1. step in which adsorbed RuHCl3 and adsorbed H react to give adsorbed RuCl3 and adsorbed H2 on Ru(0001): harmonic transition-state theory on r²SCAN+rVV10//rev-vdW-DF2 (remark: the same calculation in rev-vdW-DF2 missed its lab check on barriers; only an estimate, as no saddle converged; further bonds break past the saddle) log10 of the forward rate constant in s⁻¹ (200 °C, per site at unit coverages) 1.0, log10 of the forward rate constant in s⁻¹ (300 °C, per site at unit coverages) 3.7, log10 of the forward rate constant in s⁻¹ (400 °C, per site at unit coverages) 5.6, log10 of the backward rate constant in s⁻¹ (300 °C, per site at unit coverages) 11.4
2. H-transfer step from adsorbed Mo(OH)Cl3 to the Mo(110) surface, Mo(OH)Cl3* → MoOCl3* + H*: harmonic transition-state theory on r²SCAN+rVV10//rev-vdW-DF2 (remark: the same calculation in rev-vdW-DF2 missed its lab check on barriers) log10 of the forward rate constant in s⁻¹ (200 °C) 5.0, log10 of the forward rate constant in s⁻¹ (300 °C) 6.4, log10 of the forward rate constant in s⁻¹ (400 °C) 7.4, log10 of the backward rate constant in s⁻¹ (300 °C, per site at unit coverages) -2.6